DFT results

Formula & Space group & Case & Functional & Remark & Result \\
\hline
Mg3Hf2 (11-20) & #166 & 7.9 Å film & PBEsol & - & surface energy 1.3 J m-2 \\
Ca2PtAu & Amm2 & neutral Pt-on-Au antisite, 24-atom cell & PBEsol & - & density of electronic states g(E) within roughly 0.4 eV on either side of the Fermi level 0.359 states/eV per atom \\
CaLa2Zn & Immm & (001) surface, 12.3 Å film & PET-OMat-S (machine-learned potential) & - & surface energy 0.6 J m-2 \\
SrIn8 & #139 & - & PET-OMAD-S (machine-learned potential) & doubtful: it relaxed to a cell whose proportions differ from the given one's by over 8% & average volume per atom 27 Å³ per atom \\